Relaxed structures from a DFT study of the aqueous oxidation of the Si-Si bond of Si(SiH3)(OH)2-SiH3 (a cluster model of silicon) by HO2⁻; 6 further explicit waters, multistep oxidation

They can include metastable forms and fragments. Learned potentials proposed many of the starting structures.

The reactants' complex (21 H, 10 O and 3 Si atoms, charge -1, singlet), relaxed in B3LYP-D4 in a continuum of water:
34
pbc="F F F"
O -0.745 -0.874 -0.34
Si 0.824 -1.198 -0.531
O 1.8 0.145 -0.278
Si 1.48 -2.865 1.013
Si 1.304 -1.826 -2.754
O -1.246 0.463 2.6
O -1.853 -0.685 1.971
O 1.387 1.077 2.234
O -2.028 2.555 1.143
O -1.739 1.343 -1.318
O 0.589 3.533 1.055
O -2.546 -2.426 -1.585
O 0.812 2.463 -1.524
H -1.621 1.243 2.087
H 1.766 0.499 0.647
H 1.31 -2.4 2.42
H 0.658 -4.099 0.854
H 2.907 -3.264 0.849
H 0.833 -0.794 -3.722
H 2.763 -2.025 -2.986
H 0.624 -3.105 -3.102
H -1.371 -0.758 1.07
H 1.946 0.823 2.983
H 0.479 0.737 2.437
H -1.153 3.013 1.154
H -2.067 2.162 0.239
H -1.385 0.454 -0.995
H -2.402 1.146 -1.996
H 0.711 3.26 0.115
H 0.971 2.786 1.562
H -1.862 -1.876 -1.111
H -2.282 -3.341 -1.413
H 1.261 1.659 -1.178
H -0.125 2.173 -1.602

The products' complex (21 H, 10 O and 3 Si atoms, charge -1, singlet), relaxed in B3LYP-D4 in a continuum of water:
34
pbc="F F F"
O -0.614 -1.542 -0.54
Si -0.516 0.08 -0.881
O 0.767 0.795 -0.257
Si -0.545 0.246 -3.222
Si -3.477 1.064 -0.649
O -1.903 0.775 -0.247
O 1.277 0.627 2.306
O -1.116 -2.151 2.049
O 3.16 -0.176 -0.853
O 1.066 3.417 -0.658
O 2.009 -2.645 -0.29
O -1.478 0.58 2.664
O 1.645 -2.13 2.449
H -0.858 -1.797 0.395
H 1.121 0.73 1.314
H -0.469 1.67 -3.652
H -1.772 -0.34 -3.832
H 0.629 -0.461 -3.804
H -4.253 -0.2 -0.655
H -4.04 1.987 0.363
H -3.549 1.684 -1.996
H 1.906 1.321 2.555
H -1.35 -1.25 2.371
H -0.162 -2.243 2.288
H 3.325 -0.02 -1.795
H 2.263 0.236 -0.672
H 0.947 2.433 -0.529
H 1.074 3.537 -1.619
H 2.531 -1.847 -0.541
H 1.084 -2.374 -0.474
H -0.502 0.7 2.702
H -1.696 0.798 1.738
H 1.635 -1.145 2.458
H 1.86 -2.359 1.515

An intermediate (21 H, 10 O and 3 Si atoms, charge -1, singlet), relaxed in B3LYP-D4 in a continuum of water:
34
pbc="F F F"
O -0.82 -0.862 -0.286
Si -0.934 0.758 -0.767
O 0.515 1.537 -1.212
Si -1.246 0.059 -3.09
Si -3.038 1.89 -0.752
O -0.84 1.413 0.944
O 0.398 1.147 1.718
O -0.091 -1.425 2.368
O 3.014 0.405 1.039
O -2.779 0.541 2.701
O 1.349 -2.359 -1.15
O 2.768 -0.011 -1.734
O 2.307 -2.285 1.459
H -0.753 -1.052 0.673
H 0.919 2.055 -0.497
H -2.484 -0.754 -3.33
H -0.136 -0.79 -3.637
H -1.36 1.19 -4.069
H -3.482 2.705 0.416
H -3.075 2.804 -1.934
H -4.115 0.883 -0.995
H 0.21 0.258 2.117
H -0.415 -1.824 3.189
H 0.783 -1.851 2.155
H 3.624 0.977 1.528
H 2.118 0.791 1.175
H -2.098 0.865 2.064
H -2.515 -0.373 2.884
H 1.923 -1.623 -1.465
H 0.515 -1.892 -0.91
H 3.082 0.111 -0.813
H 1.949 0.535 -1.736
H 2.697 -1.385 1.42
H 2.007 -2.437 0.529
